[r²SCAN on r²SCAN+rVV10 geometries] vacuum-separated Hf0.5Zr0.5O2 (100) slab containing 12 cation planes and constructed from the tetragonal structure (space group P42/nmc), pristine surface, alternating planes of hafnium and zirconium, indexed using lattice parameters 3.6, 3.6 and 5.2 Å (remark: not checked against measurements; it may have no barrier to the lower form; only metastable): γ_surf (mean of both faces) = 1.5 J/m2, relative energy with the bulk monoclinic (P21/c) phase set to zero = 408.4 meV per cation, vacuum-level difference ΔE_vac between the two sides (absolute value) = 0.84 eV
[r²SCAN on r²SCAN+rVV10 geometries] a free-standing (100) film of 6 cation layers cut from monoclinic (P21/c) ZrO2, at +1.5% biaxial strain, bare (remark: not checked against measurements): γ_surf (mean of both faces, relative to the equally strained crystal) = 1.7 J/m2, relative energy (unstrained monoclinic P21/c bulk taken as zero) = 510.4 meV per cation, bulk energy difference ΔE (equally strained parent crystal minus unstrained monoclinic P21/c) = 12.3 meV per cation, vacuum-level difference ΔE_vac between the two sides (absolute value) = 0.00 eV
[LDA on r²SCAN+rVV10 geometries] unsupported 6-cation-layer (100) slab cleaved from ferroelectric o-HfO2 (Pca21), polarization along c, chlorine substituted for oxygen 2:1 on both surfaces, 1 O replaced per surface per 25 Å² cell (remark: not checked against measurements): γ_surf (mean of both faces, relative to the crystal and free HCl and H2O at 0 K) = 1.1 J/m2, energy with respect to the bulk monoclinic (P21/c) phase and isolated HCl and H2O molecules at 0 K = 329.5 meV per cation, parent-crystal ΔE vs. bulk monoclinic (P21/c) = 48.6 meV per cation, surface reaction energy for HCl on the bare film, per O swapped for 2 Cl with H2O eliminated (negative if downhill) = -1.330 eV, vacuum-level difference ΔE_vac between the two sides (absolute value) = 0.00 eV
[r²SCAN+rVV10//rev-vdW-DF2] (0 0 1) titanium monosilicide surface (Pnma), outer planes as cut: Si/Ti/Ti/Si at depths of 0.0/0.1/1.4/1.5 Å, axes: 6.5 × 3.6 × 5.0 Å (remark: not checked against measurements): γ_surf = 2.7 J/m2
[LDA on r²SCAN+rVV10 geometries] freestanding (0001)-oriented α-Al2O3 (corundum structure, R-3c) film 8 cation layers thick, Miller indices referred to a 4.8 × 4.8 × 13.0 Å cell, 3 H2O adsorbed per 20 Å² surface cell on each side (remark: the same calculation in r2SCAN+rVV10 missed its lab check): γ_surf (mean of both faces, relative to the crystal and free H2O at 0 K) = -1.6 J/m2, adsorption energy per H2O relative to the bare film (negative if favorable) = -1.464 eV
[one-shot HSE06 on r²SCAN+rVV10 orbitals and geometries] freestanding (11-20)-oriented film of wurtzite AlN (P63mc, 16 cation layers thick), bare surfaces (remark: not checked against measurements): γ_surf (mean of both faces) = 2.5 J/m2, excess energy over wurtzite bulk (P63mc) = 255.3 meV per cation
[LDA on rescaled PBEsol geometries] iridium (Fm-3m), (11 -1 1) free surface, unreconstructed (100) vicinal (remark: not checked against measurements): γ_surf = 3.5 J/m2
[r²SCAN+rVV10//rev-vdW-DF2] (1 0 0) nickel monoaluminide surface (Pm-3m), outer planes as cut: Al/Ni/Al/Ni at depths of 0.0/1.4/2.9/4.3 Å (remark: not checked against measurements): γ_surf (at mid-range chemical potentials) = 2.4 J/m2
[PBEsol on r²SCAN+rVV10 geometries] freestanding (11-20)-oriented film of wurtzite GaN (P63mc, 10 cation layers thick), bare surfaces (remark: not checked against measurements): γ_surf (mean of both faces) = 1.9 J/m2, excess energy over wurtzite bulk (P63mc) = 333.0 meV per cation, vacuum-level difference ΔE_vac between the two sides (absolute value) = 0.00 eV
[PBEsol on r²SCAN+rVV10 geometries] free-standing rutile (P42/mnm) TiO2(110) slab with 4 cation layers, equilibrium in-plane lattice, per-area values based on the as-cut area, adsorbate-free (remark: not checked against measurements): γ_surf (mean of both faces) = 0.5 J/m2, vacuum-level difference ΔE_vac between the two sides (absolute value) = 0.00 eV